α-cristobalite SiO<sub>2</sub>(101) surface with 4.9 single silanol groups per nm², band of the antisymmetric deformation of CH3 bonded to C (2 modes per cell) at the reacting site after the step O-MoCl4* + BEt3 → O-MoEtCl3* + BEt2Cl (earlier: MoCl5 binds at O-H and loses Cl as HCl), simulation cell of 1.6 nm²
functional: PBEsol
remark: such values missed their lab check in r2SCAN+rVV10; the product may have lower forms
harmonic wavenumber (intensity-weighted mean): 1397 cm-1